Simulation summary

compound  space group  system  method  incompressibility [GPa]  experiment
OsSbTi  No. 157  -  MACE-MPA-0 (machine-learned potential)  142  -
cubic Cu2Se  Fm-3m  -  PET-OMat-S (machine-learned potential)  82  -
ordered Sc<sub>0.8</sub>Ga<sub>0.2</sub>N  No. 71  -  GGA-PBEsol  213  -
hcp lead  No. 194  -  PET-MAD-S 1.6 (machine-learned potential)  42  bulk modulus 46.63 GPa (hcp, high-pressure phase, extrapolated to zero pressure, diamond anvil XRD)
sodium lanthanum titanate  No. 25  -  MACE-MPA-0 (machine-learned potential)  144  -
Ge<sub>3</sub>Sb<sub>4</sub>  No. 176  -  PET-OMat-S (machine-learned potential)  25  -
IrNaSi<sub>3</sub>  No. 107  -  GGA-PBEsol  104  -
Ba<sub>2</sub>O<sub>6</sub>SnZr  No. 123  -  r²SCAN  161  -
P<sub>2</sub>Sn  No. 205  -  MACE-MPA-0 (machine-learned potential)  57  -
AgCuIn  No. 107  -  GGA-PBEsol  102  -
BiS<sub>4</sub>SbTl<sub>2</sub>  No. 12  -  PET-OMAD-S (machine-learned potential)  44  -
ordered CuS<sub>0.25</sub>Se<sub>0.25</sub>Te<sub>0.5</sub>  No. 156  -  MACE-MPA-0 (machine-learned potential)  56  -
ordered In<sub>0.5</sub>Al<sub>0.5</sub>As<sub>0.5</sub>Sb<sub>0.5</sub>  No. 25  using the GaAlAsSb cell parameters  GGA-PBEsol  84  -
InGaAlAs3  P3m1  -  GGA-PBEsol  64  -
AuFeGa<sub>2</sub>  No. 123  -  GGA-PBEsol  150  -
Pb2GeSiO8  C2/m  -  PET-MAD-S 1.6 (machine-learned potential)  197  -
CGaSc<sub>3</sub>  No. 221  using the Sc<sub>3</sub>SnC cell parameters  GGA-PBEsol  96  -
ordered In<sub>0.25</sub>Ga<sub>0.75</sub>S  No. 156  using the InGa<sub>3</sub>Se<sub>4</sub> cell parameters  PBE+D3(BJ)  12  -
ordered In<sub>0.5</sub>Ga<sub>0.5</sub>P  No. 115  -  r²SCAN  78  -
CuCl  Fm-3m  -  GGA-PBE  58  CuCl (sphalerite, F-43m): bulk modulus 39.3 GPa
Fe<sub>3</sub>Pd<sub>2</sub>  No. 166  -  EAM (force field)  155  -
ordered Hf<sub>0.5</sub>Zr<sub>0.5</sub>Ge<sub>0.5</sub>Si<sub>0.5</sub>O<sub>4</sub>  No. 82  -  SevenNet-0+D3(BJ) (machine-learned potential)  228  -
CoRu<sub>2</sub>W  No. 123  -  MACE-MPA-0 (machine-learned potential)  312  -
cobalt  No. 225  -  r²SCAN  217  bulk modulus 187 GPa (fcc)